DFT results

B3 magnesium sulphide by evGW@r2SCAN → theoretical largest energy gap near the Fermi level 5.630 eV, theoretical HOMO-LUMO gap 5.630 eV
MgCdS$_2$ in P3m1, trigonal, neutral V$_{Mg}$ defect (site 1 of 3), 48-atom cell by GGA-PBEsol (remark: doubtful: the moment doesn't fit the electron count, so bands are partly filled on this k-mesh) → theoretical largest energy gap near the Fermi level 1.659 eV, theoretical HOMO-LUMO gap 0.000 eV